DFT results

With PBE+D3(BJ), we obtain for CsCl-type AgI (Pm-3m) a relative energy E$_{rel}$ (reference: P63mc structure) of 304.3 meV/atom.

Calculations on KCo2Zn9 (P6/mmm) with MACE-MPA-0 (machine-learned potential) (remark: without LO-TO splitting) yield a highest Γ-point phonon frequency of 294 1/cm.

Calculations on SrTaNb$_{2}$O$_{6}$ (Amm2) (uniaxial strain ∥ [001]: -0.8%) with DFT (LDA) yield a density of states within about 0.2 eV of the Fermi energy of 0.319 states/eV per atom, a strain-induced change in total energy of 0.796 meV/atom and a uniaxial stress σ (positive in tension) of -2.301 GPa.

Calculations on Ge3Si3N8 (R3) (-3.6% biaxial strain in the (0001) plane, other dimensions held) with GLLB-SC yield a calculated band-gap energy of 5.31 eV.